Computed values

Fe2Co5 [C2/m], compare: elements by RPBE -> band gap in RPBE 0.00 eV
Nd4Mg3Co2 [P2/m], compare: elements by RPBE (remark: 4f levels left out) -> band gap in RPBE 0.00 eV
Sn5Se4 [P21/c], compare: mixture by RPBE -> band gap in RPBE 0.50 eV
SrAg5 [P6/mmm], compare: elements by RPBE -> band gap in RPBE 0.00 eV